With HSE, we obtain for Ag2 Al2 Mg1 [C2/m] (biaxial ε∥ = +3.6%, (001) plane) a lowest zone-centre optic mode frequency (negative when imaginary) of 52.27 cm-1.

Calculations on Au1 Sc3 Si2 Zn3 [P-62m] with PET-MAD-S 1.6 (machine-learned potential) yield a lowest zone-centre optic mode frequency (negative when imaginary) of 103.3 cm-1.

With SevenNet-0 (machine-learned potential), we obtain for BaVNiP2 [I-4m2] (+0.8% biaxial strain in the (110) plane) a lowest zone-centre optic mode frequency (negative when imaginary) of 78.39 cm-1.

With GGA-PBEsol, we obtain for Br6 K1 Na1 Sr2 [R3] a lowest zone-centre optic mode frequency (negative when imaginary) of 41.95 cm-1, a mean electronic dielectric constant ε∞ of 2.865, a directionally averaged long-wavelength refractive index of 1.693 and a signed birefringence (nε − nω) of -0.002.

Calculations on Pb1 Sc1 [Cmcm] with GGA-PBEsol yield a lowest zone-centre optic mode frequency (negative when imaginary) of 40.11 cm-1.

With rVV10, we obtain for S1 Se1 Zr1 [C2/m] a lowest zone-centre optic mode frequency (negative when imaginary) of 54.02 cm-1.

With PET-MAD-S 1.6+D3(BJ) (machine-learned potential), we obtain for As2 Bi3 Ga2 In3 [R3m] (remark: metallic, and in good metals electrons carry most of the heat; the lattice part leaves out scattering by electrons, so may be too high) a lowest zone-centre optic mode frequency (negative when imaginary) of 24.71 cm-1, a κl,avg (300 K) of 5.007 W/(m·K), a 300 K lattice thermal conductivity (LTC) transverse to the c axis of 5.837 W/(m·K), a κL along the c axis at 300 K of 3.347 W/(m·K) and a directionally averaged lattice thermal conductivity at 300 K without isotope scattering of 5.018 W/(m·K).

With GGA-PBEsol, we obtain for Na1 O1 [P6_3/mmc] a lowest zone-centre optic mode frequency (negative when imaginary) of 99.77 cm-1, a mean electronic dielectric constant ε∞ of 2.704, a directionally averaged long-wavelength refractive index of 1.644 and a signed birefringence (nε − nω) of 0.172.

With r2SCAN+D4, we obtain for F6 Mg1 Zn2 [P-31m] a lowest zone-centre optic mode frequency (negative when imaginary) of 78.88 cm-1, a mean electronic dielectric constant ε∞ of 2.265, a directionally averaged long-wavelength refractive index of 1.505 and a signed birefringence (nε − nω) of -0.042.

With GGA-PBEsol, we obtain for Pd2Ga2Ge [P-3m1] a lowest zone-centre optic mode frequency (negative when imaginary) of 89.39 cm-1, a phonon-limited basal-plane resistivity at 300 K of 14.89 μΩ-cm, a phonon-limited electrical resistivity ρc at 300 K of 31.93 μΩ-cm, an electron-phonon interaction constant lambda of 0.428 and an electron MFP at 300 K of 8.318 nm.

Calculations on LaAsS2 [Cm] with PET-MAD-S 1.6+D3(BJ) (machine-learned potential) yield a lowest zone-centre optic mode frequency (negative when imaginary) of 50.19 cm-1.

Calculations on C2 Si2 Ta3 V1 [Pm] with SevenNet-l3i5 (machine-learned potential) yield a lowest zone-centre optic mode frequency (negative when imaginary) of 100.1 cm-1.

Calculations on As4 Ga1 Sb3 [P-3m1] (same cell size and shape as GaAl3As4) with r²SCAN yield a lowest zone-centre optic mode frequency (negative when imaginary) of 63.62 cm-1.

Calculations on I3 Na1 Sn1 [Cmc2_1] with r2SCAN+rVV10 yield a lowest zone-centre optic mode frequency (negative when imaginary) of 25.79 cm-1.

With r²SCAN, we obtain for In2TaNbO8 [P2] (+1.5% biaxial strain in the (010) plane, other dimensions held) a lowest zone-centre optic mode frequency (negative when imaginary) of 108.2 cm-1, a mean electronic dielectric constant ε∞ of 4.713 and a directionally averaged long-wavelength refractive index of 2.171.

With PET-MAD-S 1.6+D3(BJ) (machine-learned potential), we obtain for gamma-GaSe [R3m] (uniaxial [11-20] strain of +0.8%) a lowest zone-centre optic mode frequency (negative when imaginary) of 57.61 cm-1.

With HSE, we obtain for Cd6SeS3Te2 [C2] a lowest zone-centre optic mode frequency (negative when imaginary) of 39.79 cm-1.

With r2SCAN+rVV10, we obtain for Ge2TeSe4S2 [C2] (-2% uniaxial strain along [010]) a lowest zone-centre optic mode frequency (negative when imaginary) of 64.17 cm-1.

Calculations on InGa5N6 [P3m1] with r²SCAN yield a lowest zone-centre optic mode frequency (negative when imaginary) of 62.87 cm-1, a κl,avg (300 K) of 92.03 W/(m·K), a 300 K lattice thermal conductivity (LTC) transverse to the c axis of 113.3 W/(m·K) and a directionally averaged lattice thermal conductivity at 300 K without isotope scattering of 107.0 W/(m·K).

With GGA-PBEsol, we obtain for Br6 Cd1 Ga1 Rb1 [P312] a lowest zone-centre optic mode frequency (negative when imaginary) of 31.73 cm-1, a mean electronic dielectric constant ε∞ of 3.376, a directionally averaged long-wavelength refractive index of 1.837 and a signed birefringence (nε − nω) of -0.203.

Calculations on Hf2 Mo1 N6 Ti3 [P-3m1] with GGA-PBEsol yield a lowest zone-centre optic mode frequency (negative when imaginary) of 85.18 cm-1.

With HSE, we obtain for Sb1 Te2 Y3 [Immm] a lowest zone-centre optic mode frequency (negative when imaginary) of 50.53 cm-1.

Calculations on Ge1 Si4 Sn3 [Pmm2] (biaxial ε∥ = +0.8%, (010) plane) with GFN1-xTB (tight binding) yield a lowest zone-centre optic mode frequency (negative when imaginary) of 46.04 cm-1.

Calculations on Au2 Sb1 Sn1 [R-3m] (+1.5% (11-20) biaxial strain, out-of-plane dimension fixed) with GGA-PBEsol yield a lowest zone-centre optic mode frequency (negative when imaginary) of 73.78 cm-1.